When LaCrO4 (space group No. 180) (gap: HSE06, wavelength: 589, thickness: 500) is calculated with an independent-particle absorption spectrum (r²SCAN+U, shifted to HSE06's gap), the calculated offset of the absorption edge above E_g is 0.33 eV, the polarization anisotropy of the absorption onset is 0.05 eV, the optical absorption coefficient α at 589 nm is 0.00 per μm, the theoretical maximum solar cell efficiency for a film 500 nm thick is 9.0 %, the refractive index at 589 nm is 2.04 and the birefringence Δn at 589 nm is 0.197.
We ran PBE on ErB3O6 (space group No. 4) and found that its K_0 is 111 GPa.
When KCuThSe3 (space group Cmcm) is calculated with r2SCAN, the calculated density is 5.67 g/cm³, the energy above the lowest-energy combination of other phases is -57 meV per atom and the atomization energy per atom is 4.59 eV atom⁻¹.
We ran HSE06 on PoOS (space group No. 129) and found that its calculated band gap is 1.5 eV.
We ran PBE on Pu2RuCd (space group P4/mmm) and found that its maximum local moment m_max is 5.42 μB, its saturation magnetic polarisation J_s is 0.58 T, its absolute spin polarisation at the Fermi level is 45 % and its FM stabilisation energy against the most favourable competing order is -13 meV per magnetic atom.
We ran r²SCAN+D4 on SbAsTeSe2 (space group No. 1) and found that its enthalpy of formation is -0.1 eV atom⁻¹.
When Ba6Mn2PdTe3O18 (space group P-3m1) is calculated with r²SCAN+U, the enthalpy of formation is -2.2 eV atom⁻¹.
When AlVO4 (space group Cmcm) (no spin) is calculated with r2SCAN, the enthalpy of formation is -2.8 eV atom⁻¹.